Simulation summary

Q: What does LAK on r2SCAN geometries give for an O atom (bonded to 1 In and 2 Ga at 1.87 to 2.09 Å) in amorphous InGaZnO4 (cooled at 270 K/ps) (defect-free, quenched sample 4) (remark: such values missed their lab check; a learned potential made the glass)?
A: The electric quadrupole coupling constant C_Q of the O-17 nucleus is 4.65 MHz.

Task: estimate the PBEsol on r2SCAN+rVV10 geometries result for anatase TiO2 co-doped with 1 La and 1 V on Ti sites per 8 formula units (most stable configuration found, fully relaxed cell, Cm symmetry, parent anatase axes a ≤ b) (remark: not checked against measurements; functionals give different space groups).
Answer: site-averaged aa component of the Ti Born effective charge tensor 6.56 e, mean Born effective charge Z*_bb of Ti 6.29 e, mean cc component of the Born effective charge tensor of Ti 4.97 e, site-averaged aa component of the La Born effective charge tensor 4.40 e, mean Born effective charge Z*_bb of La 4.56 e and mean cc component of the Born effective charge tensor of La 5.16 e

Task: estimate the DFT (PBEsol) result for a single Cu atom adsorbed on the Rh(111) surface at a biaxial tensile strain of 1.5%.
Answer: shortest distance to an Rh atom at the most stable adsorption site 2.47 Å, vertical distance above the outermost atom of the clean surface, at the minimum-energy site 1.89 Å, QTAIM (Bader) charge at the minimum-energy site 0.17 e, absolute value of the Hirshfeld-projected spin moment on the adatom, most stable site 0.00 μ_B and ΔE(hcp − fcc) 0.023 eV

Task: estimate the RPBE on rescaled PBEsol geometries result for adsorbed atomic S on the (111) surface of Ni [Fm-3m] (unreconstructed, with the B step (close-packed, with a triangular microfacet), on the vicinal (332) surface with terraces 11.3 Å wide, one S per 7.3 Å of step, with S in the terrace's middle, in an hcp hollow, bonded to 3 Ni of the terrace).
Answer: μ(S) 0.1 μ_B